First-principles data

Task: estimate the r²SCAN+rVV10 result for TaTeS [P3m1].
Answer: shear elastic modulus 28 GPa and E-modulus 68 GPa

Task: estimate the r2SCAN meta-GGA result for the (0001) surface of HoCuIn [P-62m].
Answer: surface energy per unit area 1.38 J m⁻²

Task: estimate the r2SCAN meta-GGA result for tetragonal CaGeN [P4/nmm, tetragonal].
Answer: compression modulus 89 GPa

Q: What does r2SCAN meta-GGA give for the (111) surface of MgSe2O5 [Pbcn]?
A: The surface energy per unit area is 0.38 J m⁻².

Q: What does r²SCANh give for monoclinic Cu₂HgGeSeS₃ [Cm, monoclinic]?
A: The volume is 20.6 Å³/atom.

Task: estimate the a fit to the RPA's screening (on r²SCAN's bands) result for rutile SnO2 [P42/mnm].
Answer: inverse screening length 1.44 Å⁻¹

Task: estimate the r2SCAN meta-GGA result for a monoclinic SrYCl₅(111) slab [C2/c, monoclinic].
Answer: surface energy per unit area 0.26 J m⁻²

Task: estimate the r2SCAN meta-GGA result for orthorhombic Na₂AuSb [Cmcm, orthorhombic].
Answer: crystallographic density Dx 5.94 g cm⁻³, ΔE vs. competing phases -51 meV atom⁻¹ and cohesive energy 2.57 eV/atom